First-principles data

| formula | symmetry | system | method | remark | weakest principal silicon-29 hyperfine coupling [MHz] | ²⁹Si hyperfine parameter A2 (principal values ordered by magnitude) [MHz] | ²⁹Si principal hyperfine coupling constant of largest magnitude [MHz] |
|---|---|---|---|---|---|---|---|
| C | Fd-3m | N on C's site next to Si on C's site, charge 0, spin 1/2, about Cs symmetry, nucleus: Si with 1 N at 1.65 Å and 3 C at 1.73 to 1.74 Å, part of the defect, 2.7 Å from the atom with the most spin | DFT-HSE06 | the isotropic part lacks core polarization | -0.11 | 1.63 | 1.69 |
| diamond cubic Si | Fd-3m | Se on Si's site next to Sn on Si's site, charge +1, spin 1/2, about C3v symmetry, nucleus: Si with 4 Si at 2.35 to 2.36 Å, 5.81 Å from the atom with the most spin, mean of 3 alike | DFT-HSE06 | probably depends on the cell's size; the isotropic part lacks core polarization | -13.6 | -13.6 | -14.7 |
| 4H-silicon carbide | - | pair made of substitutional S on the C site and substitutional S on the C site (S_C–S_C), 4H polytype, charge +1, spin 1/2, on the hexagonal site of C and the quasi-cubic site of C, about Cs symmetry, nucleus: Si with 4 C at 1.88 to 1.89 Å, 2.73 Å from the atom with the most spin, mean of 2 alike | DFT-HSE06 | the isotropic part lacks core polarization | -20.4 | -20.7 | -24.7 |
| sinoite (disilicon dinitride oxide) | - | pair made of substitutional B on the Si site and substitutional C on the N site (B_Si–C_N), charge -1, spin 1/2, about C1 symmetry, nucleus: Si with 1 O at 1.63 Å, 2 N at 1.72 to 1.75 Å and 1 C at 1.81 Å, 1.81 Å from the atom with the most spin | DFT-HSE06 | the isotropic part lacks core polarization | 38.8 | 43.1 | 45.4 |